Within r²SCAN, from the optical spectrum, Nb3Mo3Al2 (space group R32) is found to have a plasma energy of the free electrons of 2.94 eV.
GaPdSc (space group Pnma) was studied in r2SCAN, where its phonon-limited resistivity at 300 K along the best direction in r2SCAN, with any correction for spin-orbit coupling equals 36.68 μΩ cm.